{"formula": "La3YO6", "sg": "R-3, #148", "xc": "DFT (r2SCAN)", "highest vibration at Γ, without the longitudinal shift [cm⁻¹]": 557, "strongest Raman line between 120 and 400 cm⁻¹ [cm⁻¹]": 284, "scattering efficiency of the strongest Raman line between 120 and 400 cm⁻¹ [10⁻⁹ per cm and steradian]": 154.4, "share of the strongest Raman line between 120 and 400 cm⁻¹ in the spectrum's area [%]": 28, "scattering efficiency of all the Raman lines between 120 and 400 cm⁻¹, longitudinal ones aside [10⁻⁹ per cm and steradian]": 491.0}
{"formula": "MgSn2F6", "sg": "Pmn21", "xc": "r2SCAN+rVV10", "net magnetic moment [μB per atom]": 0.00}
{"formula": "Ti3BeB5", "sg": "Pmma, #51", "xc": "DFT (r2SCAN)", "phonon-limited resistivity at 300 K along the best direction in r2SCAN, with any correction for spin-orbit coupling [μΩ cm]": 7.32}
{"formula": "Au2InGaTe4", "sg": "I222, #23", "case": "temperature: 600, bands: hse06, carriers: holes, doping: 19", "xc": "phonons at Γ and the response to a field (r2SCAN)", "static permittivity, as AMSET was given it": 10.6, "polar phonon's effective energy [meV]": 19}